{"formula": "baddeleyite (O2Zr)", "case": "Ti–N complex (TiZr–NO), in its lowest form at each charge", "xc": "HSE06", "remark": "the supercell may bias an open shell's anisotropy; its two charges lie on unlike sites or axes; not checked against measurements", "transition level above the valence band top at a hydrostatic volume change of -1.5% (+2/-1) [eV]": 2.023, "transition level above the valence band top at -2% biaxial strain in the (001) plane (+2/-1) [eV]": 2.117, "transition level above the valence band top at -1% strain under uniaxial stress along [100] (+2/-1) [eV]": 2.047, "transition level above the valence band top at +1% strain under uniaxial stress along [100] (+2/-1) [eV]": 2.005}
{"formula": "F_O in amorphous In-Ga-Zn-O (In:Ga:Zn = 10:1:1)", "case": "at an O site originally bonded to In at 2.07 Å, In at 2.10 Å, In at 2.16 Å", "xc": "HSE06", "remark": "a learned potential made the glass; not checked against measurements; one site in one model", "Fermi level, counted upwards from the conduction band minimum, at which the ion takes two electrons and parts into a neutral O vacancy and a distant ion (charge +1) [eV]": 0.98}